LDA gives RuIrCo (P3m1) a formation energy of 0.11 eV/atom. PET-MAD-S 1.6 (machine-learned potential) gives Li2La2Si3 (Cmcm) a formation energy of -0.69 eV/atom. r2SCAN predicts that NiMoP2 (P6_3/mmc) (remark: doubtful: it includes the strain energy of another functional's geometry) has a formation energy of -0.63 eV/atom. PBEsol gives CsKAgBiBr6 (F-43m) a formation energy of -1.21 eV/atom. PBEsol gives Ti2CoCu (P2_1/m) (remark: doubtful: it includes the strain energy of another functional's geometry) a formation energy of -0.14 eV/atom. SevenNet-l3i5 (machine-learned potential) gives ordered Al0.2In0.4Ga0.4Sb (P1) a formation energy of -0.14 eV/atom. LDA predicts that Hf4SeS7 (P3m1) (remark: doubtful: it includes the strain energy of another functional's geometry) has a formation energy of -1.73 eV/atom. r2SCAN+D3(BJ) gives Sn2Si3CGe4 (Cm) (remark: doubtful: it includes the strain energy of another functional's geometry) a formation energy of 0.25 eV/atom. r2SCAN predicts that LiBC (P6_3/mmc) (remark: doubtful: it includes the strain energy of another functional's geometry) has a formation energy of -0.47 eV/atom. LDA gives MoPb2 (P6222) (remark: doubtful: it includes the strain energy of another functional's geometry) a formation energy of 0.65 eV/atom. Experimentally, ZrSiO4 (I41/amd) has a formation enthalpy of -2034.2 kJ/mol (zircon, 298 K). SevenNet-0 (machine-learned potential) gives zircon (ZrSiO4) a formation energy of -3.12 eV/atom. LDA predicts that Fe3Co (Pmma) (remark: doubtful: it includes the strain energy of another functional's geometry) has a formation energy of 0.03 eV/atom.